Computed values

compound	symmetry	theory	result
RbAcTiSe<sub>4</sub>	No. 11	r²SCAN+rVV10	band centre from the valence band top (filled shells, Ti 3d) -1.74 eV; electrons per atom (filled shells, Se 4p) 4.6; band centre from the valence band top (filled shells, Se 4p) -1.62 eV
K<sub>2</sub>Ag(CO<sub>3</sub>)<sub>2</sub>	No. 12	r²SCAN	electron mass (along b) 0.21 m_e
BaCa2Ag3	P4/mmm	r²SCAN	energy of formation -0.25 eV per atom
LaPd<sub>2</sub>Au	No. 166	r²SCAN	electrons per atom (filled shells, La 5d) 1.9; band centre from the Fermi level (filled shells, La 5d) -2.81 eV; electrons per atom (filled shells, La 4f) 0.2; band centre from the Fermi level (filled shells, La 4f) -2.51 eV; electrons per atom (filled shells, Pd 4d) 9.3; band centre from the Fermi level (filled shells, Pd 4d) -2.87 eV
KSH	No. 11	r²SCAN	elastic constant (C44) 3.8 GPa; elastic constant (C55) 6.4 GPa; elastic constant (C66) 16.1 GPa; elastic constant (C15) 0.4 GPa; elastic constant (C25) -2.2 GPa; elastic constant (C35) -3.5 GPa
Y2AgGa	Amm2	r²SCAN	volume 24.2 Å³ per atom
Zr<sub>2</sub>TaRh<sub>3</sub>	No. 71	r²SCAN	elastic constant (C11) 253 GPa; elastic constant (C12) 178 GPa; elastic constant (C13) 137 GPa; elastic constant (C22) 273 GPa; elastic constant (C23) 154 GPa; elastic constant (C33) 278 GPa
SrMg<sub>6</sub>Sn<sub>6</sub>	No. 71	r²SCAN	volume 25.2 Å³ per atom